[PET-OMat-S (machine-learned potential)] Ta2CS2, neutral S vacancy in a sheet, 35-atom cell, from the pure elements: E_form = 1.83 eV
[SCAN+rVV10] cadmium tin selenide (CdSnSe2) (space group P-1), neutral Cd vacancy defect (site 1 of 2), pure-element reservoirs, 24-atom supercell (remark: doubtful: it includes the strain energy of another functional's geometry): E_form = 1.10 eV
[DFT-PBEsol] Sr4Zn3Ga intermetallic (space group Pmm2), neutral native Ga interstitial, pure-element reservoirs, 32-atom supercell: E_form = 0.16 eV
[DFT-HSE06] MnFe2ZnN (space group P4/mmm), neutral Mn-on-Zn antisite, 30-atom cell, from the pure elements (remark: doubtful: it includes the strain energy of another functional's geometry): E_form = 0.63 eV
[DFT-HSE06] C3Ge7Sn2 (space group Cm), neutral Ge vacancy defect (site 1 of 7), pure-element reservoirs, 48-atom supercell (remark: doubtful: it includes the strain energy of another functional's geometry): E_form = 2.34 eV
[DFT-r2SCAN] cadmium tin bromide (Cd2SnBr6) (space group C2/m), neutral Sn vacancy defect, pure-element reservoirs, 36-atom supercell (remark: doubtful: it includes the strain energy of another functional's geometry): E_form = 1.55 eV
[DFT-HSE06] Ca4RhPd3 intermetallic (space group P4/mmm), neutral Rh antisite on the Pd site (site 1 of 3), pure-element reservoirs, 32-atom supercell (remark: doubtful: it includes the strain energy of another functional's geometry): E_form = 0.78 eV
[DFT-HSE06] hafnium titanium nitride (HfTi2N3) (space group P4/nmm), neutral Hf vacancy defect, pure-element reservoirs, 48-atom supercell (remark: doubtful: it includes the strain energy of another functional's geometry): E_form = 2.29 eV
[MACE-MPA-0+D3(BJ) (machine-learned potential)] scandium aluminum chloride (ScAlCl6) (space group R3), neutral Cl vacancy defect (site 2 of 2), pure-element reservoirs, 32-atom supercell: E_form = 2.89 eV
[DFT-r2SCAN] W3Mo3Ru7 intermetallic (space group R3m), neutral Ru vacancy defect (next to 3 Mo, 5 Ru and 4 W), pure-element reservoirs, 52-atom supercell: E_form = 0.87 eV
[DFT-r2SCAN] Mo2Ir3Rh3 (space group P-6m2), neutral Mo-on-Ir antisite, 24-atom cell, from the pure elements: E_form = 0.24 eV
[DFT-HSE06] SrPt3Ga2 intermetallic (space group P6/mmm), neutral Ga antisite on the Pt site, pure-element reservoirs, 36-atom supercell (remark: doubtful: it includes the strain energy of another functional's geometry): E_form = 1.83 eV
[DFT-r2SCAN] scandium bismuth telluride (Sc2BiTe) (space group R-3m), neutral Bi vacancy defect, pure-element reservoirs, 28-atom supercell: E_form = 3.10 eV
[vdW-DF-cx] MnAu5Cu intermetallic (space group P4/mmm), neutral C interstitial defect, pure-element reservoirs, 28-atom supercell (remark: doubtful: it includes the strain energy of another functional's geometry): E_form = 2.95 eV
[r2SCAN+SOC] MgInAl intermetallic (space group P4/nmm), neutral Al antisite on the In site, pure-element reservoirs, 54-atom supercell (remark: doubtful: it includes the strain energy of another functional's geometry): E_form = 0.35 eV
[DFT (LDA)] In2AlSb3 (space group Pmmn), neutral Al interstitial, 24-atom cell, from the pure elements: E_form = 0.68 eV
[r2SCAN+D3(BJ)] Pd3AgZn intermetallic (space group C2/m), neutral Ag vacancy defect, pure-element reservoirs, 30-atom supercell: E_form = 1.64 eV
[DFT-r2SCAN] mercury selenide, neutral Se vacancy defect in a sheet, Hg-rich limit, 32-atom supercell: E_form = 0.76 eV
[r2SCAN+rVV10+SOC] CdZn7S6Te2 (space group P3m1), neutral S vacancy (site 6 of 6), 48-atom cell, from the pure elements (remark: doubtful: it includes the strain energy of another functional's geometry): E_form = 4.30 eV
[DFT-PBEsol] LaCuZnGa2 intermetallic (space group I-4m2), neutral Cu vacancy defect, pure-element reservoirs, 25-atom supercell: E_form = 1.06 eV
[DFT-HSE06] Ag6Al5 intermetallic (space group Cm), neutral Al vacancy defect (next to 8 Ag and 4 Al), Al-rich limit, 33-atom supercell (remark: doubtful: it includes the strain energy of another functional's geometry): E_form = 0.54 eV
[MACE-MPA-0 (machine-learned potential)] cubic Laves phase Co2Sc, neutral Co vacancy defect, Sc-rich limit, 24-atom supercell: E_form = 1.47 eV
[DFT-PBEsol] BiGeSe2Y4 (space group P2/m), neutral native Se interstitial, pure-element reservoirs, 32-atom supercell: E_form = 0.68 eV
[DFT-PBEsol] Mg2Pt9Ga intermetallic (space group P4/mmm), neutral Mg vacancy defect, pure-element reservoirs, 24-atom supercell: E_form = 3.54 eV